First-principles data

Formula; Symmetry; Case; experimental value; Theory; Remark; Result
Ca2P4SiSn; I-4, No. 82; -; -; PET-OMAD-S (machine-learned potential); -; lowest zone-centre optic mode frequency (negative when imaginary) 52.44 cm^-1
BaGe2; P-3m1, No. 164; -; -; r²SCAN+D3(BJ); doubtful: it includes the strain energy of another functional's geometry; formation energy -0.6 eV atom⁻¹
Ag4Ca2GaZn3; P-4m2, No. 115; -; -; MACE-MPA-0 (machine-learned potential); -; K_0 49 GPa
Pt3Rb2S4; Fmmm, No. 69; under biaxial strain of -2% in the (001) plane; -; DFT (PBEsol); without LO-TO splitting; highest-frequency Γ mode without LO–TO splitting 390 cm^-1
AgCo2Cu; I-4m2, No. 119; -; -; SevenNet-l3i5 (machine-learned potential); -; "shear modulus (VRH average) 48.75 GPa; Hill-averaged Young's modulus 132.1 GPa; maximum zone-centre phonon frequency ω_max of the modelled cell 298.1 cm^-1; total-energy difference E − E(ordered P4mm) -5.906 meV/atom; Poisson's ratio ν_H in the Hill approximation 0.355; polycrystalline P-wave velocity 4.858 km s⁻¹"
C3HfTa2V; R3m, No. 160; -; -; r2SCAN meta-GGA; -; atomic volume 12 Å^3/atom
BaBiNaTe3; P21/m, No. 11; -; -; PET-MAD-S 1.6 (machine-learned potential); -; formation energy -1.1 eV atom⁻¹
PbTe; P63/mmc, No. 194; starting prototype: NiAs; PbTe (cubic, Fm-3m): shear modulus 22 GPa (polycrystal, 293 K), Young's modulus 56 GPa (polycrystal, 293 K, isotropic average from single-crystal data); r2SCAN meta-GGA; -; "shear modulus (VRH average) 21.60 GPa; Hill-averaged Young's modulus 55.17 GPa; elastic constant C11 56.91 GPa; elastic constant C12 27.96 GPa; elastic constant C13 32.94 GPa; elastic constant C33 75.83 GPa"
CoFe3Ni5Pt; Pm, No. 6; -; -; r2SCAN meta-GGA; -; magnetic moment 1.4 Bohr magnetons per atom
C7H4BrNS; P21; at 1.5 GPa; -; optB88-vdW; -; m_h* (harmonic average over directions) 3.098 m_0
Al2Cu3NbNi2; P3m1, No. 156; -; -; DFT (PBEsol); -; atomic volume 13 Å^3/atom
C16H6S6; C2/c, No. 15; -; -; r²SCAN+D3(BJ); -; "shortest S nearest-neighbour distance 1.721 Å; distance from sulfur to the furthest atom in its first coordination sphere 1.749 Å"